Simulation summary

1. AlB2N2P (I-4m2), at 20 GPa: r2SCAN volumetric strain -7.499 %
2. Fe5Sn (Cmmm), on the lattice of Fe5Ge: PET-OMat-S (machine-learned potential) (remark: without LO-TO splitting) highest-frequency Γ mode without LO–TO splitting 366 1/cm
3. BeHg2MgTe4 (I-4): r2SCAN enthalpy of formation -0.5 eV/atom
4. TiNbSb (I4mm): AM05 (remark: doubtful: it includes the strain energy of another functional's geometry) enthalpy of formation -0.4 eV/atom
5. In2Al2AsSb3 (Pmm2): r²SCAN+D3(BJ)-ATM enthalpy of formation -0.3 eV/atom
6. Pb2MgSSe2 (Imm2), uniaxial strain ∥ [100]: +1.5%, transverse dimensions constant: TM E(ε) − E(0) 1.656 meV atom⁻¹, uniaxial stress (+ tensile, − compressive) 1.436 GPa
7. Y2HfC3 (I4/mmm): r2SCAN DOS within ~0.2 eV of EF 0.604 states/eV per atom, orientationally averaged unscreened plasma frequency 5.765 eV, Drude plasma frequency for light polarized in the basal plane 6.025 eV, free-carrier plasma energy in the c direction 5.207 eV, orientationally averaged ρλ figure of merit 8.544 10⁻¹⁶ Ω m², resistivity–mean free path product in the basal plane 8.144 10⁻¹⁶ Ω m²
8. TiSi3C4 (P-4m2), at 8 GPa: PBEsol (remark: without LO-TO splitting) highest-frequency Γ mode without LO–TO splitting 886 1/cm
9. In2Al4N3P3 (Cm): r2SCAN hole effective mass mh* harmonically averaged over directions 0.519 m0, maximum phonon frequency at Γ (simulation cell) 729.1 1/cm
10. Mg8SeSTe6 (Pm): TPSS (remark: doubtful) hole effective mass mh* harmonically averaged over directions 0.571 m0
11. InSnSb2 (Cmmm), using the AuSnSb2 cell parameters: HSE06 calculated energy gap 0.0 eV
12. Li2MgZnN2 (R3m): r2SCAN average volume per atom 10 Å³/atom